DFT results

Crystal; Case; Method; Remark; Core-level Zn 2p3/2 binding energy (from the vacuum level of the adsorbate-free surface, calibrated to one measured line) [eV]
amorphous InGaZnO4 with 6.9 OH per nm²; "surface Zn atom (bonded to 4 O; 2.6 Å below the adsorbate-free surface's top heavy atom) beside intact adsorbed ZrCl4, coverage 0.86 per nm²"; r2SCAN ΔSCF on r2SCAN+rVV10 geometries; "its lab check passed, but had no case like this; one small patch, and a learned potential made the glass; the surface is metastable, as it has a lower form; its calibration, in a metal, may not carry over; a bond of the surface opens"; 1025.71